At the PBE+U level, MoFeSr₃O₇ in #107 shows a cell length a of 4.005 Å and a lattice parameter c of 20.78 Å.
According to DFT (PBEsol), PtGe₃Se₃Te in #123 has a cell length a of 5.535 Å, a lattice parameter c of 5.451 Å, a mass per unit volume of 7.730 g/cm³ and a mean distance to the closest neighbouring atom of 2.726 Å.